Ge, S–Si complex ($\mathrm{S_{Ge}}$–$\mathrm{Si_{Ge}}$), at the measured lattice, charge +1, spin 1/2, about Cs symmetry, nucleus: Ge with 4 Ge at 2.44 to 2.45 Å, 3.92 Å from the atom with the most spin by hybrid DFT (HSE06) (remark: the isotropic part lacks core polarization) -> principal HFCC A(⁷³Ge), smallest in magnitude -16.6 MHz, principal HFCC A(⁷³Ge), intermediate in magnitude -17.3 MHz, ⁷³Ge A-tensor eigenvalue of largest magnitude -21.8 MHz
Si on Ga's site with added H near the interface of Al2SiO5 on GaN(0001), 3.5 Å into the GaN from interface 1, the Ga face, (0001), of GaN against Al2SiO5 by DFT (r2SCAN) (remark: one site in one model; not checked against measurements) -> hydrogen binding energy referenced to the isolated atom in the n-type limit (Fermi energy at the CBM of GaN, positive if favorable) 0.95 eV
the asymmetric 61.9° grain boundary (1 -5 5)/(-7 -1 1) (Σ17) in fcc Ag by DFT (r2SCAN) -> excess volume per unit interface area 0.20 angstrom
O diffusion along the coincidence interface of Ru(0001) with N-terminated TiN(111), matched at 16:13 surface cells, rotated by 13.9°, TiN strained by 0.3% and 0.3% by DFT (r2SCAN) (remark: this method missed its lab check; an idealized interface; some host atoms leave their sites in the lowest form) -> interstitial O migration energy along [2$\bar{1}$$\bar{1}$0] 1.98 eV, interstitial O migration energy along [01$\bar{1}$0] 1.98 eV
cuprite (Cu$_{2}$O), Zn–vacancy complex ($\mathrm{Zn_{Cu}}$–$\mathrm{V_{O}}$), in its lowest form at each charge by DD-r2SCAN (remark: not checked against measurements) -> charge-state transition level (+1/0) referenced to the VBM 1.23 eV, pressure derivative of the (+1/0) level position above the valence-band maximum 11 meV/GPa, pressure dependence of the (+1/0) level depth below E$_{C}$, d(E$_{C}$ − E$_{T}$)/dP 10 meV/GPa
ZnO, Cu atom occupying a Zn lattice site ($\mathrm{Cu_{Zn}}$), net spin 2 μB at charge +1 and 1 μB at charge 0 by r2SCAN + one-dimensional multiphonon theory with HSE06 coupling (remark: from an extrapolated curve; other routes probably dominate; such values missed their lab check badly, and real capture can be far faster) -> direct nonradiative multiphonon electron capture cross section at T = 300 K, initial charge state +1 1.2e-19 cm²
MoC (P$\bar{6}$m2), Ir diffusion via vacancies, on Mo's site, paired with a vacancy of Mo by DFT (r2SCAN) (remark: not checked against measurements; activation energies built on it missed their lab check) -> migration barrier E$_{m}$ (∥ [001]) 3.52 eV, E$_{m}$ (3D), upper bound 3.85 eV, maximum saddle-point energy of the dopant-moving jumps, with the lowest dopant–vacancy pair as zero 1.82 eV
hydroxylated rutile SnO2(110), with 4.7 terminal OH and 4.7 bridging OH per nm², ordered monolayer of the silanetriol C6H8O3Si (O-H* + R-Si(OH)3 → O-Si(OH)2R* + H2O, R = phenyl), 4.66 molecules per nm², 2 per cell by rev-vdW-DF2 (remark: sensitive to the slab's thickness; the silanes aren't cross-linked; includes a rearrangement of the surface) -> mean number of adsorbate–substrate bonds 1 per molecule, mean molecule–substrate silicon–oxygen bond distance 1.70 angstrom
amorphous In-Ga-Zn-O (In:Ga:Zn = 1:1:2), O atom (of a hydroxyl; neighbours In at 2.18 Å (which has 6 O), In at 2.19 Å (6 O); H at 0.970 Å; 0.97 Å from the defect) at interstitial H (charge +1; as a hydroxyl; nearest metals In at 2.7 Å, In at 2.8 Å, Zn at 2.9 Å, Zn at 2.9 Å and Ga at 3.1 Å), 1 eV broadening, energy scale calibrated to ZnO's measured peak by r2SCAN with a full core hole (remark: not checked against measurements; a learned potential made the glass) -> X-ray absorption cross-section σ at O K-edge peak 1 of 3 1.21 Mb, peak absorption cross section at the oxygen K edge (2nd peak out of 3) 0.97 Mb, maximum cross-section of the 3rd of 3 peaks in the O K-edge absorption spectrum 0.49 Mb
Zn-precovered Rh(111) (11.9 Zn per nm²) with adsorbed RhF, 1.01 nm² cell by rev-vdW-DF2 -> net QTAIM charge on the adsorbate -0.73 e, adsorption-induced work function change 0.36 eV, highest-frequency harmonic mode of the adsorbate 366 cm^-1
amorphous LaAlO3, reaction Al-O + H2 → Al-H + H-O of one molecule with one Al-O bond, at one 1.76 Å bond picked for a low transition state, with the attacked Al bonded to 4 O, and the leaving O to 1 Al and 3 La at angles of 84°, 123° and 131° to the bond by r2SCAN+rVV10 (remark: this method missed its lab check on reaction energies; a learned potential made the glass; other bonds change too; the search is unsure in glasses with a metal; the attacked bond doesn't fully break) -> ΔE$_{rxn}$ (vs. free molecule + empty glass, negative = favourable) 0.32 eV
bare 4H-polytype SiC(11$\bar{2}$0), C atom (bonded to H and 2 C, and to C of the surface) of intact adsorbed aniline, coverage 0.93 per nm² by r2SCAN ΔSCF on r2SCAN+rVV10 geometries (remark: not checked against measurements) -> core-level C 1s binding-energy shift (relative to C bonded to H and 2 C in gaseous aniline, 1.39 and 1.39 Å from its heavy neighbours) 0.64 eV, initial-state part of the C 1s shift (relative to C bonded to H and 2 C in gaseous aniline, 1.39 and 1.39 Å from its heavy neighbours) 2.50 eV, final-state (screening) part of the C 1s shift (relative to C bonded to H and 2 C in gaseous aniline, 1.39 and 1.39 Å from its heavy neighbours) -1.86 eV
bare Ti(0001), reaction SiH2Cl2 → SiH2Cl* + Cl* (dissociative adsorption), 1.19 nm² cell by r2SCAN+rVV10 (remark: other bonds change too; r2SCAN+rVV10's magnetism here may be an artefact) -> zero-point correction to ΔE$_{rxn}$, from the separated reactants to the product -0.06 eV
hydroxylated m-ZrO$_{2}$($\bar{1}$11) with 4.5 bridging OH/nm², band of the bend of OH bonded to Hf and Zr (mixed with the Hf-O stretch of OH bonded to Hf and Zr; the lower in wavenumber of 2 such; one mode per cell) at the reacting site after the step O-H* + HfCl4 → O-HfCl3* + HCl, 1.3 nm² cell by r2SCAN+rVV10 (remark: not checked against measurements; the product may have lower forms) -> IR intensity per cell from the dynamic dipole normal to the surface 6.2 km/mol
reaction AlH(iPr-amd)* → Al(iPr-amd)* + H* on Al/Cu-terminated η2-CuAl(001) (axes b < c < a), iPr-amd: N,N'-diisopropylacetamidinate by harmonic transition-state theory on RPBE//rev-vdW-DF2 (remark: the barrier may be far too high, as the path may not begin at the reactant's lowest pose) -> log10(k$_{f}$/s⁻¹) at 200 °C 12.7, log10(k$_{f}$/s⁻¹) at 300 °C 13.1, log10(k$_{f}$/s⁻¹) at 400 °C 13.1, base-10 logarithm of the per-site reverse rate constant in s⁻¹ at 300 °C and unit coverages 12.9
reaction SiIOCH(CH$_{2}$N(CH$_{3}$)$_{2}$)(CH$_{3}$)* ⟶ dmap* + SiI* on a NiSi(010) slab terminated by Ni and Si (cell axes ordered b < a < c), dmap: 1-dimethylamino-2-propoxide by harmonic transition-state theory on r2SCAN+rVV10//rev-vdW-DF2 (remark: the same calculation in rev-vdW-DF2 missed its lab check on barriers; the saddle has no imaginary mode on a rigid slab) -> log10(k$_{f}$/s⁻¹) at 200 °C 10.5, log10(k$_{f}$/s⁻¹) at 300 °C 10.7, log10(k$_{f}$/s⁻¹) at 400 °C 10.9, base-10 logarithm of the per-site reverse rate constant in s⁻¹ at 300 °C and unit coverages 8.0
baddeleyite-type HfO$_{2}$, Si–Sr complex ($\mathrm{Si_{Hf}}$–$\mathrm{Sr_{Hf}}$), in its lowest form at each charge by hybrid DFT (HSE06) (remark: not checked against measurements) -> lowest eigenvalue of the elastic dipole tensor in charge state -2, with the Fermi level at the VBM (positive for lattice expansion) 0.4 eV, intermediate principal component of the defect elastic dipole in charge state -2, Fermi energy at the valence-band maximum, positive for a defect that expands the host 18.7 eV, maximum principal elastic dipole, charge -2, E$_{F}$ − E$_{VBM}$ = 0 (positive for expansion) 25.9 eV
α-quartz SiO$_{2}$ (P3$_{2}$21), oxygen divacancy ($\mathrm{V_{O}}$–$\mathrm{V_{O}}$), net spin 1 μB at charge +1 and 0 μB at charge 0, in a metastable form at charge +1 by DFT (r2SCAN) (remark: one charge is never the lowest (negative U); the carrier changes its orbital on the way; such barriers missed their lab check, and real ones can be far lower) -> ΔE$_{b}$ for electron capture, q = +1 (classical, from potential energy curves along the configuration coordinate) 1.71 eV
interstitial O near the interface of amorphous Al2O3 on β-Ga2O3(-201), 0.7 Å into the β-Ga2O3 from interface 1, bonded to 1 Al + 1 Ga + 1 O at charge +1, bonded to 3 Al at charge -2 by TASK (remark: one site in one model; the same calculation in HSE06 missed its lab check) -> (+1/0) charge-state transition level above the valence-band edge of β-Ga$_{2}$O$_{3}$ 0.57 eV
amorphous In-Ga-Zn-O (In:Ga:Zn = 1:1:4), O atom (bonded to 2 In and 2 Zn; 3.34 Å from the defect) at an O vacancy holding one H (charge +1; as H on metal; the missing O was bonded to 1 In and 3 Zn; nearest metals Zn at 1.8 Å, Zn at 1.8 Å, Zn at 2.0 Å, In at 2.4 Å and Ga at 3.6 Å) by DFT (r2SCAN) (remark: not checked against measurements; a learned potential made the glass; without the cell's charged background, about 0.2 eV higher per unit of positive charge; with the core hole its sign may differ) -> O 1s XPS binding energy shift (initial-state approximation) referenced to the mean of all O sites in the defect-free film -0.08 eV, O 1s binding energy shift in the initial-state approximation, relative to the same atom without the defect 0.06 eV
Si$_{3}$H$_{8}$* + Cl* → SiH$_{3}$SiH$_{2}$SiH$_{2}$* + HCl* on Co/Si-terminated CoSi(100) with 8.5 Cl/nm² precoverage, 1.17 nm² cell by RPBE//rev-vdW-DF2 (remark: the barrier may be too high, as the path starts above the reactants' lowest state; the surface itself rearranges; the layer rearranges into a higher form than its reference, and a lower one may exist; it binds differently on the clean surface) -> ΔE$_{a}$,app (covered − clean), with gas-phase reference states 5.86 eV
gaseous In(Me-amd), name: (N,N'-dimethylacetamidinato)indium by binary-encounter-Bethe (BEB) theory on G0W0 levels//ωB97X-D3(BJ) (remark: not checked against measurements) -> Maxwell-averaged electron ionisation rate coefficient ⟨σv⟩ at T$_{e}$ = 2 eV 1.2e-15 m³/s, Maxwell-averaged electron ionisation rate coefficient ⟨σv⟩ at T$_{e}$ = 3 eV 7e-15 m³/s, Maxwell-averaged electron ionisation rate coefficient ⟨σv⟩ at T$_{e}$ = 5 eV 3.5e-14 m³/s, Maxwell-averaged electron ionisation rate coefficient ⟨σv⟩ at T$_{e}$ = 10 eV 1.6e-13 m³/s
manganese on Si sites in the tetragonal MoSi$_{2}$(110) / N-terminated TiN(111) coincidence interface, substituting for Si 0.9 Å from the interface plane, one solute atom per 0.71 nm², matched at 4:9 surface cells, rotated by 0.1°, TiN strained by 0.9% and 0.6% by DFT (r2SCAN) (remark: not checked against measurements; an idealized interface, with no sites tried inside the TiN; the solute relaxes over 1 Å off that site) -> E$_{seg}$ relative to a substitutional site in bulk MoSi$_{2}$ (negative if bound) -0.95 eV
zero-bias junction of w-AlN(0001) with Ti-terminated TiN(111) on both sides, 8 cation planes thick, rock-salt TiN strained to fit the film, abrupt single-domain model, with 1/3 N removed for each outermost cation at its top interface, polarized toward the top interface by RPBE on r2SCAN+rVV10 geometries (remark: not checked against measurements; sensitive to spin) -> out-of-plane electric field E$_{z}$ inside the film (negative if antiparallel to P) -1.4 MV/cm